With HSE06, we obtain for a Ga-on-P substitution (Ga_P) in zinc-blende InP (F-43m, #216) (charge -1, spin 1/2, about C1 symmetry, nucleus: P with 4 In at 2.56 to 2.58 Å, 4.21 Å from the atom with the most spin) (remark: the isotropic part lacks core polarization) a ³¹P A-tensor principal component of least magnitude of 58.4 MHz, an intermediate-magnitude principal value of the ³¹P hyperfine tensor of 60.5 MHz and a ³¹P principal hyperfine coupling constant (largest in magnitude) of 126 MHz.